Simulation summary

triclinic LiMoO₂ (space group P1̄, no. 2) was studied in DFT-HSE06, where its theoretical lowest direct bandgap equals 2.05 eV and its formation energy with respect to competing phases equals -15 meV atom⁻¹. orthorhombic PbIn₂O₄ (space group Pnma, no. 62) was studied in DFT-HSE06, where its theoretical lowest direct bandgap equals 3.39 eV. Within DFT-HSE06, monoclinic Pt₃HfO₈ (space group P2/m, no. 10) is found to have a theoretical lowest direct bandgap of 1.69 eV, a theoretical energy gap including spin-orbit interaction of 1.67 eV, a calculated density of 11.03 g/cm³ and a formation energy with respect to competing phases of 41 meV atom⁻¹. Within DFT-HSE06, orthorhombic barium zinc fluoride (space group Cmc2₁, no. 36) is found to have a theoretical lowest direct bandgap of 7.14 eV. Within DFT-HSE06, tetragonal Rb₂BaSnTe₄ (space group I4̄2m, no. 121) is found to have a theoretical lowest direct bandgap of 1.77 eV and a theoretical energy gap including spin-orbit interaction of 1.56 eV. Within r²SCAN+rVV10, Al2S3 (space group Cc) is found to have a theoretical lowest direct bandgap of 3.44 eV. In experiments on Al2S3 (P61), the band gap is 4.1 eV. Within DFT-HSE06, LiAg2SbS4 (space group Pmn21) is found to have a theoretical lowest direct bandgap of 1.72 eV. Sc2Si4O11 (space group C2221) was studied in DFT-HSE06, where its theoretical lowest direct bandgap equals 6.80 eV. Within r²SCANh, tetragonal In₂Al₃As₅ (space group I4̄m2, no. 119) is found to have a theoretical lowest direct bandgap of 1.89 eV and a calculated density of 4.59 g/cm³. Within DFT-HSE06, orthorhombic ZnAlSbSe (space group Pmn2₁, no. 31) is found to have a theoretical lowest direct bandgap of 1.64 eV. Within DFT-HSE06, rhombohedral Rb₃Cd₇TlIn₃Sb₁₃ (space group R3m, no. 160) is found to have a theoretical lowest direct bandgap of 0.97 eV. Within DFT-HSE06, hexagonal Ba₃CoN₃ (space group P6₃/m, no. 176) is found to have a theoretical lowest direct bandgap of 0.39 eV. Within DFT-HSE06, triclinic K₃Na₂LiAsP₁₇ (space group P1, no. 1) is found to have a theoretical lowest direct bandgap of 2.46 eV, a calculated density of 2.02 g/cm³ and a formation energy with respect to competing phases of 22 meV atom⁻¹. Within DFT-HSE06, AtBr (space group Cmc21) is found to have a theoretical lowest direct bandgap of 1.58 eV. SrTi2SnO6 (space group R3m) was studied in DFT-HSE06, where its theoretical lowest direct bandgap equals 2.75 eV. Cu2CdSiTe4 (space group I-4) was studied in DFT-HSE06, where its theoretical lowest direct bandgap equals 1.27 eV.